Calculated properties

[DFT-PBEsol] InZnLu₆C₂ (P4/mmm), shear strain of +2.25% between the [001] and [110] directions: density of electronic states g(E) within roughly 0.2 eV on either side of the Fermi level = 0.692 states/eV per atom, strain energy = 2.044 meV/atom, tangential stress = 1.403 GPa
[DFT-PBE] ZnCuO₂ (P4̄m2): density of electronic states g(E) within roughly 0.2 eV on either side of the Fermi level = 0.662 states/eV per atom
[DFT-PBEsol] VNb₂Hf₂C₅ (R3m), pressure: 1.5 GPa: density of electronic states g(E) within roughly 0.2 eV on either side of the Fermi level = 0.342 states/eV per atom
[LDA+SOC] ReMoSe4, sheet: density of electronic states g(E) within roughly 0.2 eV on either side of the Fermi level = 0.531 states/eV per atom
[TPSS] In₂Fe₄NbTa (R3̄m), biaxially strained by +2.4% in the (0001) plane, cell otherwise fixed (remark: doubtful): density of electronic states g(E) within roughly 0.2 eV on either side of the Fermi level = 0.138 states/eV per atom
[DFT-PBEsol] CoCuAgGe (F4̄3m), pressure: 10 GPa: density of electronic states g(E) within roughly 0.2 eV on either side of the Fermi level = 0.665 states/eV per atom, mean Fermi velocity ⟨v_F⟩ = 4.589 10⁵ m/s
[DFT (LDA)] AlCu₃ (Pmmm): density of electronic states g(E) within roughly 0.2 eV on either side of the Fermi level = 0.276 states/eV per atom, mean Fermi velocity ⟨v_F⟩ = 10.42 10⁵ m/s
[DFT-PBEsol] SnGeSi (C2/m), biaxially strained by +1% in the (001) plane, cell otherwise fixed: density of electronic states g(E) within roughly 0.2 eV on either side of the Fermi level = 0.084 states/eV per atom, strain energy = 2.061 meV/atom, average in-plane stress (tensile positive) = 1.420 GPa
[DFT-r2SCAN] PbSiCSn (P3m1) (remark: doubtful): density of electronic states g(E) within roughly 0.2 eV on either side of the Fermi level = 0.280 states/eV per atom
[DFT-PBE] Ru₂Rh (P3̄m1): density of electronic states g(E) within roughly 0.2 eV on either side of the Fermi level = 1.087 states/eV per atom, mean Fermi velocity ⟨v_F⟩ = 5.208 10⁵ m/s
[DFT-PBEsol] W₂CrCN₂ (Amm2), uniaxially strained by +1% along [100], zero transverse strain: density of electronic states g(E) within roughly 0.2 eV on either side of the Fermi level = 0.480 states/eV per atom, strain energy = 2.705 meV/atom, stress along the uniaxial loading direction (positive for tension) = 9.254 GPa
[DFT-PBE] FePd (C2/m): density of electronic states g(E) within roughly 0.2 eV on either side of the Fermi level = 0.657 states/eV per atom, mean Fermi velocity ⟨v_F⟩ = 3.828 10⁵ m/s, near-E_F spin polarization = -59.70 %, largest atomic spin magnetic moment = 2.898 Bohr magnetons; vs expt.: FePd (CuAu type, P4/mmm): ordered moment = 2.9 μB (for Fe, ordered state)